Computed values

At the vdW-DF level, tetragonal AlMg2NaSe4 (space group I-42m) shows a volume per atom of 28.2 Å³/atom.
At the r²SCAN level, tetragonal Ni2LaS4 (space group I4_1/a) shows a net magnetic moment μ of 0.14 Bohr magnetons per atom.
According to MACE-MPA-0 (machine-learned potential), monoclinic AgPt2S4 (space group P2/m) has a B0 of 84 GPa.
At the GGA-PBEsol level, orthorhombic Ag3Co3W2 (space group Amm2) shows a formation energy from the elements of 0.53 eV atom⁻¹.
According to SOGGA11-X, trigonal Cd6S2SeTe3 (space group P3m1) (+1% [0001] uniaxial strain) has a calculated band-gap energy of 2.47 eV.
At the r²SCAN-L level, rhombohedral NbP6O12 (space group R-3) (ε_biax = +1.2% in the (0001) plane) shows a density of electronic states g(E) within roughly 0.4 eV on either side of the Fermi level of 0.283 states/eV per atom.
At the r²SCAN level, tetragonal SnCd4O5 (space group I4) (keeping the Cd4ZnO5 lattice) shows an avg. NN distance rNN of 2.220 angstrom and an average Sn-site bond length (5 nearest neighbors) of 2.283 angstrom.
According to GGA-PBEsol, orthorhombic Cd4CuIrBa2 (space group Amm2) has a density of electronic states g(E) within roughly 0.2 eV on either side of the Fermi level of 0.506 states/eV per atom.
At the GGA-PBEsol level, orthorhombic GaTlTe2 (space group Ama2) (keeping the CsGaTe2 lattice) shows an electron effective mass of 0.51 m_0.
At the GGA-PBEsol level, cubic Nb3Se (space group Pm-3n) shows a lowest ω_opt(Γ) (< 0 if imaginary) of 113.5 cm^-1.
According to MACE-MPA-0 (machine-learned potential), tetragonal Sn4Au3CuLa2 (space group P-4m2) has a volume per atom of 24.4 Å³/atom.
At the r²SCAN level, rhombohedral Ni7Mo6 (space group R-3m) (+2% [1-100] uniaxial strain) shows a lattice parameter along the a axis of 4.778 angstrom, a lattice constant c of 25.47 angstrom, a mass density of 9.905 g/cm³, an avg. NN distance rNN of 2.451 angstrom, a shortest Mo nearest-neighbour distance of 2.409 angstrom and a first-shell Mo bond distance (max.) of 3.037 angstrom.
At the rev-vdW-DF2 level, trigonal Mo3ZrSe2Te6 (space group P3m1) shows a formation energy from the elements of -0.46 eV atom⁻¹.
At the GGA-PBEsol level, rhombohedral Mo2V3Al2 (space group R-3m) shows a volume per atom of 14.2 Å³/atom.
At the HSE06 level, HfTiN (space group P4/nmm) (on the lattice of HfCrN) (remark: doubtful) shows a B0 of 351 GPa.
According to MACE-MPA-0 (machine-learned potential), monoclinic AlGaN2 (space group Cm) (ε_biax = -0.75% in the (100) plane) has a volume per atom of 11.1 Å³/atom.